First-principles data

SnTcP₂O₈ in C2/m; r2SCAN meta-GGA; hole mass (normal to the bc plane): 3.0 m_e; hole mass (along b): 5.2 m_e; hole mass (along c): 23 m_e
InAg₃F₆ in R3̄c; r2SCAN meta-GGA; hole mass (in the ab plane): 14 m_e; hole mass (along c): 22 m_e
ZnMnWO6 in P42nm; r2SCAN+U; hole mass (in the ab plane): 1.9 m_e; hole mass (along c): 2.4 m_e
Li2OsBr6 in P-31m; r2SCAN+rVV10; hole mass (in the ab plane): 7.3 m_e; hole mass (along c): 16 m_e
NaLiTa2S4 in P-3m1; r2SCAN meta-GGA; hole mass (in the ab plane): 0.65 m_e; hole mass (along c): 0.51 m_e
FeCdCaF₆ in P4₂nm; r2SCAN+U; hole mass (along c): 36 m_e
BaSn2S4 in Pnma; r2SCAN+rVV10; hole mass (along a): 1.3 m_e; hole mass (along c): 2.4 m_e; hole mass (along b): 2.8 m_e
Ti₂O(AsO₄)₂·H₂O in C2; r2SCAN meta-GGA; hole mass (along a): 3.2 m_e; hole mass (along b): 3.6 m_e; hole mass (normal to the ab plane): 7.8 m_e
NbFeBa₄O₈ in P2₁/c; r2SCAN+U; hole mass (along b): 4.6 m_e
olivine ZnEr₂S₄; r2SCAN meta-GGA; hole mass (along a): 0.56 m_e; hole mass (along b): 0.98 m_e; hole mass (along c): 1.1 m_e
C₁₀H₈O₂ in P1̄; r2SCAN+rVV10; hole mass (at 14° from [110]): 6.7 m_e; hole mass (at 10° from [1−10]): 12 m_e; hole mass (at 9° from the normal to the ab plane): 36 m_e
C₆H₁₂PN₃ in R3m; r2SCAN+rVV10; hole mass (in the ab plane): 1.9 m_e; hole mass (along c): 5.4 m_e